compound	symmetry	system	method	result
wurtzite BeO	P6₃mc, #186	Be-site Ni (Ni_Be)	r2SCAN meta-GGA	local moment on the Ni atom (charge +1, in its PAW sphere) 1.96 μB; local moment on the Ni atom (charge 0, in its PAW sphere) 1.65 μB; local moment on the Ni atom (charge -1, in its PAW sphere) 0.93 μB
InAl7N8	Cm	Ni on Al's site, an ordered alloy, on the 2a site with 4 N neighbours at a mean 1.91 Å	r2SCAN meta-GGA	local moment on the Ni atom (charge +1, in its PAW sphere) 1.39 μB; local moment on the Ni atom (charge 0, in its PAW sphere) 1.78 μB; local moment on the Ni atom (charge -1, in its PAW sphere) 1.57 μB; local moment on the Ni atom (charge -2, in its PAW sphere) 0.92 μB
MgO	Fm-3m	Ni on Mg's site	r2SCAN meta-GGA	local moment on the Ni atom (charge -1, in its PAW sphere) 0.93 μB